Computed values

We ran RPBE ΔSCF on r²SCAN+rVV10 geometries on a C atom (in C4H10AlO; bonded to 3 H and Al) of reacted AlMe2(OiPr) (split into C4H10AlO (on W) and CH3 (on W)) on bare W(110) surface (adsorption density 0.88 nm⁻²) (remark: its lab check passed, but had no case like this; other products may be lower; a charge-transfer final state, so the main line may lie higher) and found that its C 1s core-level binding energy (CLBE, Fermi-level reference, aligned to one measured peak) is 283.74 eV.
When a suspended (11-20)-oriented film, 0.32 nm in thickness, of Pd2Si (P-62m, No. 189) (thickness: 5 atomic layers, non-equivalent faces, top termination: Pd, cut 0.44 Å above the next Pd layer, T = 300 K, J ∥ [0001]) is calculated with PBEsol on rescaled r²SCAN geometries (remark: not checked against measurements), the width-normalised ballistic conductance for a chemical potential shift of -0.2 eV is 2.59 G₀/nm, the width-normalised ballistic conductance for a chemical potential shift of -0.1 eV is 2.39 G₀/nm, the width-normalised ballistic conductance for a chemical potential shift of +0.1 eV is 1.83 G₀/nm and the width-normalised ballistic conductance for a chemical potential shift of +0.2 eV is 2.37 G₀/nm.
We ran HISS on a Si dangling bond (backed by one Ge, one O and one Si) with added H near the interface of HfO2/SiO2 on Si0.5Ge0.5(001) strained to Si (0.4 Å into the Si0.5Ge0.5 from interface 4, the lower (001) face of Si0.5Ge0.5 against SiO2) (remark: one site in one model; a lower structure may be missing; the same calculation in HSE06 missed its lab check) and found that its defect passivation energy with a reservoir of H2 molecules and a mid-gap Fermi level in Si0.5Ge0.5 (negative for an exothermic reaction) is -1.45 eV.
We ran r²SCAN+rVV10 on the band of the Mo-O stretch of O bonded to Mo (one mode per cell) at the reacting site after the step MoOCl4 → MoOCl3* + Cl* on pristine Al(111) (cell covering 1.1 square nanometres) (remark: not checked against measurements; the product may have lower forms) and found that its infrared band strength per cell for out-of-plane polarisation is 42 km/mol.
When HfO2:Er (Pca2₁, 6.25% cation-site substitution, 1.56% of O sites vacant for charge balance) ((001) thin film under -2% biaxial strain, one quasirandom Hf30Er2O63 supercell) is calculated with DFT (LDA) (remark: not checked against measurements), the mean static k value at fixed strain is 20.0, the κ along the surface normal of the film (static, fixed strain) is 21.3, the mean high-frequency relative permittivity is 5.11, the long-axis (a) static dielectric constant, strain-clamped is 17.6, the ε22^S (static) is 21.1 and the εc at fixed strain (static, polar axis) is 21.3.
When W on Si's site in W5Si3 (I4/mcm) (the 8h Si site) is calculated with PBEsol + dilute-defect thermodynamics (remark: not checked against measurements), the E_f,eff (low T, stoichiometric composition) is 0.61 eV.
We ran r²SCAN-D4//PBE0-D3(BJ) on the gas-phase reaction Hf(MeCp)2Me(OMe) + HF → Hf(MeCp)2MeF + MeOH (remark: not checked against measurements; the reactants first form a complex; the barrier from the reactants' complex may be much higher) and found that its ΔH‡ (298 K), one step, relative to separated reactants is -30.1 kJ/mol.
We ran B2GP-PLYP-D3(BJ)//ωB97X-D3(BJ) on the gas-phase dissociative ionization e⁻ + ZrCl3(NEtMe) → ZrCl3⁺ + NEtMe + 2 e⁻ (remark: not checked against measurements) and found that its reaction threshold energy from thermochemistry at 0 K is 11.85 eV.
When gaseous Hf(NEtMe) (name: (ethylmethylamido)hafnium) is calculated with ωB97M-V without VV10//ωB97X-D3(BJ), the total dipole moment is 1.18 D.
We ran DFT (LDA) on perovskite SrTiO3 with 1 Mg for Ti and 2 Ta for Ti in 8 formula units (lowest arrangement found, stress-free, space group P4, pseudocubic axes a ≤ b ≤ c, single domain at 0 K and fixed strain) (remark: the same calculation in r2SCAN+rVV10 missed its lab check; the cell is polar, so this may be a frozen ferroelectric's response; omits the quantum motion that keeps real SrTiO3 non-polar) and found that its Tr(ε_static)/3 is 203, its static relative permittivity along the a axis is 277, its εb(0) is 277 and its static relative permittivity along the c axis is 53.7.
When substitutional Si on the Al site at the 180° domain wall lying in the (10-10) plane of wurtzite AlN (zigzag inversion domain boundary IDB*, +2% biaxial strain in the basal plane, charge state +1, one defect per 93 Å² of wall area, wall kept planar as it moves) is calculated with r²SCAN on r²SCAN+rVV10 geometries (remark: not checked against measurements), the domain-wall propagation barrier in the absence of the defect, at equal wall area is 2.541 eV.
We ran transition-state theory on HSE06-D3(BJ)//r²SCAN+rVV10 on the reaction O-H* + SiMe3Cl → O-SiMe3* + HCl (SiMe3Cl = chlorotrimethylsilane) on methylated amorphous SiO2 (a model of SiOCH), with 2.8 Si-CH3 and 1.4 OH per nm² (1.45 nm² cell, gas at 10 Pa) (remark: r2SCAN+rVV10 missed its lab check on sticking probabilities; one patch of a glass that a learned potential made; the slab may have a lower form) and found that its log10 of net reaction events per site per second at 150 °C, disregarding competing reactions is -9.5, its log10 of net reaction events per site per second at 250 °C, disregarding competing reactions is -7.8, its log10 of net reaction events per site per second at 350 °C, disregarding competing reactions is -6.6 and its log10 of net reaction events per site per second at 450 °C, disregarding competing reactions is -5.7.
When Y-doped wurtzite GaN with Y on 33.3% of cation sites ((0001) thin film under -1% biaxial strain, one quasirandom Ga32Y16N48 supercell) is calculated with DFT-r2SCAN (remark: not checked against measurements), the ε⊥^S (static, E ⊥ c) is 11.50 and the ε33^S (static) is 14.36.
We ran r²SCAN+rVV10 on the reaction Mg(CH3)* + F* + Al(CH3)3(g) → Mg(CH3)2* + AlF(CH3)2(g) at a top Mg atom (originally bonded to 5 F) on MgF2(110) (simulation cell with a 1.58 nm² cross-section parallel to the surface) (remark: not checked against measurements; a state may be metastable) and found that its ΔE_rxn for the ligand-uptake step is 1.47 eV.
When Zn solute atom at the [0001]-tilt Σ7 (21-30) symmetric GB in hexagonal close-packed Ru (replacing Ru at the most compressed boundary site, coverage of one solute atom per 0.61 nm²) is calculated with DFT-r2SCAN (remark: this method missed its lab check), the ΔE_seg (bulk Ru substitutional reference, negative = exothermic segregation) is -0.67 eV.
When the gas-phase ion-pair formation e⁻ + SnEt2Cl → SnEt2⁺ + Cl⁻ + e⁻ is calculated with PBE0-D3(BJ)//ωB97X-D3(BJ) (remark: not checked against measurements), the reaction threshold energy from thermochemistry at 0 K is 6.89 eV.
We ran LAK ΔSCF on r²SCAN geometries on an N atom (bonded to 6 Ti at 2.08 to 2.17 Å; 3.0 Å from the defect's centre; 2.1 Å into the electrode from the electrode's outer plane) at an N vacancy (4.2 Å into the electrode from the electrode's outer plane) in a stack of m-phase HfO2(010) film between TiN(001) contacts with 3.7 added oxygen atoms per square nanometer (remark: atoms' shifts narrowly missed their lab check; one small model of the interface) and found that its N 1s core-electron binding energy (CEBE) from the Fermi level, with one-line calibration to experiment is 397.14 eV and its shift in the nitrogen 1s binding energy from its average in the interior of the electrode in the structure without the defect is 0.04 eV.
When a Cl atom (bonded to Si) of intact adsorbed SiHCl3 on clean RuAl(110) slab (adsorption density 1.00 nm⁻²) is calculated with r²SCAN ΔSCF on r²SCAN+rVV10 geometries (remark: not checked against measurements; at best metastable, as a reacted form is lower; the hole is probably overscreened in this small cell; a charge-transfer final state, so the main line may lie higher), the ΔEB(Cl 2p3/2) relative to Si-bonded Cl in SiHCl3 gas with the surface's pre-adsorption work function added is -1.04 eV and the Cl 2p3/2 core-level shift minus its initial-state part, both relative to Cl bonded to Si in gas-phase SiHCl3 and with the adsorbate-free surface work function added is -1.86 eV.
When the reaction OCHNCHO* → OCHNCO* + H* on Cu(111) is calculated with optB88-vdW//rev-vdW-DF2 (remark: not checked against measurements), the surface reaction energy ΔE, each adsorbate in its own cell is 1.01 eV.
We ran DFT-r2SCAN on Mg on Si's site in beta-Si3N4 (P63/m) (charge -1, Cs symmetry, local vibrational mode: the highest of 3, mostly of atoms other than the defect's Mg) and found that its harmonic wavenumber is 1215 1/cm.
When a Ga atom (neighbours O at 1.85, 1.89, 2.06 and 2.08 Å; H at 1.69 Å; nearest metal Zn at 2.88 Å; 1.69 Å from the defect) at an O vacancy holding one H (charge 0; as H on metal; the missing O was bonded to 2 In, 1 Ga and 1 Zn; nearest metals In at 1.7 Å, Zn at 1.9 Å, Ga at 2.5 Å, In at 2.7 Å and Zn at 3.9 Å) in amorphous In-Ga-Zn oxide (In:Ga:Zn = 1:2:1) is calculated with HSE06 on r²SCAN geometries (remark: a learned potential made the glass; this form is never the stable one in HSE06), the s-orbital spin population in the atom's PAW sphere is 0.027 electrons, the l = 1 projected spin population in the atom's PAW augmentation sphere is 0.030 electrons and the atomic d spin population ρd within the PAW radius is 0.008 electrons.
We ran DFT-PBEsol on monoclinic (P21/c) ZrO2 where Ga and Sc occupy 3.12% and 3.12% of the cation sites and compensating vacancies occupy 1.56% of the O sites (no applied stress, one SQS realization with cell contents Zr30GaScO63) (remark: not checked against measurements) and found that its calculated band-gap energy (counting any defect levels) is 3.5 eV.
When an O self-interstitial in ZnO (energetically preferred configuration in each charge state) is calculated with HSEsol (remark: not checked against measurements), the lowest principal value of the force dipole tensor at defect charge q = +1, Fermi level at the top of the valence band (positive when it dilates the crystal) is 11.5 eV, the elastic dipole tensor, middle principal component, q = +1, EF at VBM, positive if the defect expands the lattice is 13.3 eV and the P1 in the +1 charge state for EF = Ev (elastic dipole principal values ordered P1 ≥ P2 ≥ P3, positive for dilatation of the crystal) is 15.9 eV.
When Cu3Ti-type SnCu3 (orientation-averaged, single crystal, totally diffuse boundaries (p = 0), setting with a < b) is calculated with r²SCAN + a Boltzmann size-effect model (remark: not checked against measurements; its bulk resistivity comes from a calculation that missed its lab check), the ρ_film (5 nm, 295 K) is 15.1 μΩ cm, the ρ_film (10 nm, 295 K) is 10.8 μΩ cm, the ρ_film (20 nm, 295 K) is 8.48 μΩ cm and the ρ_film (50 nm, 295 K) is 7.02 μΩ cm.